DFT results

* vacancy-compensated Sr-doped Pca2₁ ZrO$_{2}$, Sr on 3.12% of cation sites and vacancies on 1.56% of O sites, (001) film, +1% biaxial strain, Zr$_{31}$SrO$_{63}$ SQS cell, homogeneous polarization switching via Pbcm with O crossing the cation planes: DFT-PBEsol (remark: the same calculation in r2SCAN+rVV10 missed its lab check; real films switch at far lower fields) intrinsic coercive field for forward switching, from the steepest slope of the energy path 14.9 MV/cm, intrinsic coercive field for backward switching, from the steepest slope of the energy path 14.9 MV/cm
* 4H-SiC [P63mc], Ni on C's site, on the 2a site with 4 Si neighbours at a mean 1.89 Å: DD-RSH-CAM (remark: less sure for a partly filled d or f shell; this method missed its lab check) transition level ε(2+/+) measured from the VBM 1.72 eV, transition level ε(2+/+) measured down from the CBM 1.61 eV, transition level ε(+/0) measured from the VBM 2.10 eV, transition level ε(+/0) measured down from the CBM 1.24 eV, transition level ε(0/-) measured from the VBM 2.89 eV, transition level ε(0/-) measured down from the CBM 0.45 eV